First-principles data

1T-TiSe2 (space group P-3m1), sheet, 1 layer by LDA -> work function 5.59 eV
ZrSnS2Se2 (space group Pm), ultrathin sheet, 2L by PBE+D3(BJ) (remark: doubtful) -> work function 5.84 eV
AgAl3 (space group C2/m), (001) surface, 9.6 Å film by GGA-PBEsol -> work function 4.15 eV
HfSiSe (space group P4/nmm), (100) surface, 5.3 Å film by GGA-PBE -> work function 4.66 eV
ordered CdSe0.5Te0.5 (space group P4/nmm), (100)-oriented surface, 6.3 Å thick by r²SCAN -> work function 4.91 eV
ZrSiC2 (space group P3m1), (11-20) surface, 5.0 Å film by r2SCAN+SOC -> work function 3.56 eV
rock-salt ScC (space group Fm-3m), (001) surface, 18.5 Å film by BLYP -> work function 3.66 eV
Ta2NbC3 (space group I4/mmm), (001)-oriented surface, 13.4 Å thick by GGA-PBEsol -> work function 3.81 eV